- 3C-SiC, titanium interstitial, charge state +4, free-carrier scattering neglected: HSE06 (partly with r2SCAN force constants) + T-matrix and Boltzmann transport (remark: the same calculation in r2SCAN missed its lab check on dopants that give free carriers; the defect's scattering is probably a little low; may not be converged in the phonon mesh; from a small supercell, whose images affect the defect strongly) κL at 300 K with 1 × 10¹⁷ defects/cm³ 539 W m-1 K-1, κ_lat(300 K) at a defect concentration of 1×10¹⁸ cm⁻³ 524 W m-1 K-1, phonon contribution to the thermal conductivity at 300 K with 1 × 10¹⁹ defects per cm³ 430 W m-1 K-1, lattice thermal conductivity κL (300 K, 1e20 defects/cm³) 234 W m-1 K-1, κph (T = 300 K, n_def = 1 × 10²¹ cm⁻³) 96.6 W m-1 K-1